Simulation summary

compound; symmetry; case; expt.; theory; remark; result
(100)-oriented scandium(III) oxide surface; #12; 16.9 Å thick layer; bulk Sc2O3 (cubic, Ia-3): band gap = 6.0 eV; DFT (PBEsol); -; computed band gap 3.77 eV
(010)-oriented ordered Sn₀.₅Ge₀.₅N surface; #46; 7.8 Å thick layer; -; DFT (PBE); -; electron affinity χ 3.50 eV
(001)-oriented scheelite strontium tungsten oxide surface; -; 8.9 Å thick layer; -; DFT (r2SCAN); -; ionization potential 7.56 eV
(101)-oriented bismuth oxyselenide surface; #139; 7.4 Å thick layer; -; optB88-vdW; doubtful: it includes the strain energy of another functional's geometry; surface energy γ 0.66 J m⁻²
(010)-oriented monoclinic zirconium oxide surface; #14; 5.2 Å thick layer; ZrO2 (monoclinic, P21/c): mean surface energy = 1.9 J/m² (surface enthalpy, derived from experimental data); DFT (r2SCAN); -; surface energy γ 2.55 J m⁻²
gray antimony (Sb); -; neutral H in an interstitial position (Hᵢ), 32-atom cell, μ_i = μ_i(pure element); -; SevenNet-l3i5 (machine-learned potential); -; formation energy E_f 0.65 eV
L10 NiFe; -; -; Fe0.5Ni0.5 (alloy, Fm-3m): ordered moment = 2.6 μB (for Fe, neutron diffraction and magnetometry); DFT (PBE); -; "density of states N(E) averaged over approximately E_F ± 0.4 eV 0.721 states/eV per atom; spin polarization ratio near the Fermi energy -38.89 %; maximum site-projected spin moment 2.644 μB"
(100)-oriented ordered In₀.₈Al₀.₂P₀.₄As₀.₆ surface; #119; 6.3 Å thick layer; -; vdW-DF-cx; doubtful: it includes the strain energy of another functional's geometry; surface energy γ 0.77 J m⁻²
In₂CS; #156; Sn dopant on an In site (Sn_{In}) (4-fold site), +1% biaxial strain in the (0001) plane (indexed on the ordered cell), 25% Sn doping; -; MS2; doubtful: the moment doesn't fit the electron count, so bands are partly filled on this k-mesh; "total spin magnetic moment of the cell 0.684 μB; maximum site-projected spin moment 0.134 μB"
(0001)-oriented hexagonal trisodium antimonide surface; #194; 4.7 Å thick layer; Na3Sb (hexagonal, P63/mmc): electron affinity = 2.5 eV (n-type); DFT (LDA); -; electron affinity χ 2.42 eV
L12 TaCo3; Pm-3m; (111) surface, 10.4 Å film; -; DFT (LDA); -; density of states N(E) averaged over approximately E_F ± 0.2 eV 1.448 states/eV per atom
BaPbTi₂O₆; #107; -; -; DFT (PBEsol); -; highest Γ-point phonon frequency of the simulation cell 783.6 1/cm
Zr₆CN₅; #10; O dopant on a N site (O_{N}) (site 3 of 3), 1 out of 10; -; DFT (r2SCAN); -; "unit cell dimension a 5.656 angstrom; b lattice parameter 3.262 angstrom; c-axis lattice parameter 7.968 angstrom; mean distance between the dopant and its 6 nearest neighbours 2.364 angstrom; volumetric strain based on volume per atom 0.032 %"
TaNb₂W₃C₅; #8; -; -; DFT (r2SCAN); -; formation enthalpy -0.31 eV atom⁻¹
ruthenium monoaluminide; -; (110) slab, ~12 Å thick, outermost Al replaced by Ti; -; DFT (PBE); -; WF 4.69 eV
(112̄0)-oriented ordered In₀.₅Ga₀.₅P₀.₅Sb₀.₅ surface; #156; 6.3 Å thick layer; -; DFT (r2SCAN); -; ionization potential 5.07 eV